DFT results

[r²SCAN] Ti₂₄Ge₅N₂₁ (P3̄m1, no. 164): average surface energy of the equilibrium crystal shape = 0.95 J m⁻², dominant facet family's share of the equilibrium crystal shape (ECS) area = 73 %, equilibrium crystal shape (ECS) flatness = 4.91, Wulff shape elongation = 1, degree of sphericity of the equilibrium crystal habit = 0.60, nanoparticle formation energy (size 5 nm) = -1.563 eV per atom
[r²SCAN] Fe₆SiSb₃ (P6₃/m, no. 176): average surface energy of the equilibrium crystal shape = 0.71 J m⁻², dominant facet family's share of the equilibrium crystal shape (ECS) area = 66 %, equilibrium crystal shape (ECS) flatness = 1, Wulff shape elongation = 1.7, degree of sphericity of the equilibrium crystal habit = 0.90, nanoparticle formation energy (size 5 nm) = 0.135 eV per atom
[r2SCAN+rVV10] orthorhombic tungsten telluride: average surface energy of the equilibrium crystal shape = 0.37 J m⁻², dominant facet family's share of the equilibrium crystal shape (ECS) area = 65 %, equilibrium crystal shape (ECS) flatness = 3.69, Wulff shape elongation = 1.11, degree of sphericity of the equilibrium crystal habit = 0.69, nanoparticle formation energy (size 5 nm) = -0.010 eV per atom
[r2SCAN+D4] germanium ditelluride (P4₂/nmc, no. 137): average surface energy of the equilibrium crystal shape = 0.21 J m⁻², dominant facet family's share of the equilibrium crystal shape (ECS) area = 30 %, Wulff shape elongation = 1
[r2SCAN+rVV10] CsLiSn2 (Fd-3m): average surface energy of the equilibrium crystal shape = 0.36 J m⁻², equilibrium crystal shape (ECS) flatness = 1, Wulff shape elongation = 1, degree of sphericity of the equilibrium crystal habit = 0.93, nanoparticle formation energy (size 5 nm) = -0.263 eV per atom
[r2SCAN+rVV10] Ca₄GeSeS₄ (P2₁/m, no. 11): average surface energy of the equilibrium crystal shape = 0.46 J m⁻², dominant facet family's share of the equilibrium crystal shape (ECS) area = 42 %, equilibrium crystal shape (ECS) flatness = 1.74, Wulff shape elongation = 1.01, degree of sphericity of the equilibrium crystal habit = 0.82, nanoparticle formation energy (size 5 nm) = -1.914 eV per atom
[r2SCAN+rVV10] Ga₇K₃Ge₃ (P4/nmm, no. 129): average surface energy of the equilibrium crystal shape = 0.40 J m⁻², dominant facet family's share of the equilibrium crystal shape (ECS) area = 59 %, equilibrium crystal shape (ECS) flatness = 2.93, Wulff shape elongation = 1, degree of sphericity of the equilibrium crystal habit = 0.74, nanoparticle formation energy (size 5 nm) = -0.116 eV per atom
[r²SCAN] GdCsF₄ (Pnma, no. 62) (remark: with most of the surface rearranged): average surface energy of the equilibrium crystal shape = 0.35 J m⁻², equilibrium crystal shape (ECS) flatness = 1.05, degree of sphericity of the equilibrium crystal habit = 0.92, nanoparticle formation energy (size 5 nm) = -3.868 eV per atom
[r²SCAN] Ti₃Ge₂Si₂Se (I4̄m2, no. 119): average surface energy of the equilibrium crystal shape = 0.60 J m⁻², dominant facet family's share of the equilibrium crystal shape (ECS) area = 66 %, equilibrium crystal shape (ECS) flatness = 4.33, Wulff shape elongation = 1, degree of sphericity of the equilibrium crystal habit = 0.66, nanoparticle formation energy (size 5 nm) = -0.577 eV per atom
[r2SCAN+rVV10] Cu₂BaO₄ (Cmmm, no. 65): average surface energy of the equilibrium crystal shape = 0.62 J m⁻², dominant facet family's share of the equilibrium crystal shape (ECS) area = 73 %, equilibrium crystal shape (ECS) flatness = 1.48, Wulff shape elongation = 1.33, degree of sphericity of the equilibrium crystal habit = 0.79, nanoparticle formation energy (size 5 nm) = -1.383 eV per atom
[r2SCAN+rVV10] orthorhombic bismuth triselenide (Pnma, no. 62): average surface energy of the equilibrium crystal shape = 0.34 J m⁻², dominant facet family's share of the equilibrium crystal shape (ECS) area = 41 %, equilibrium crystal shape (ECS) flatness = 1.37, Wulff shape elongation = 1.41, degree of sphericity of the equilibrium crystal habit = 0.85, nanoparticle formation energy (size 5 nm) = -0.341 eV per atom
[r²SCAN] Hg₂Fe₃Ti₄ (I4/mmm, no. 139): average surface energy of the equilibrium crystal shape = 1.10 J m⁻², dominant facet family's share of the equilibrium crystal shape (ECS) area = 53 %, Wulff shape elongation = 1